DFT results

r2SCAN+rVV10 gives a Cl atom (in Cl2P; bonded to P, and to Hf of the surface) of reacted PCl3 (split into Cl2P (on Hf and O) and Cl (on Hf)) on hydroxylated ($\bar{1}$11) surface of monoclinic HfO$_2$ with 2.3 terminal and 2.3 bridging OH groups per nm² (adsorbate coverage of 0.76 per nm²) (remark: other products may be lower) a length of the Cl–P bond of 2.20 Å, a distance from adsorbate Cl to the bonded surface Hf atom of 2.82 Å and a height along the surface normal, measured from the adsorbate-free slab's topmost heavy atom of 0.9 Å.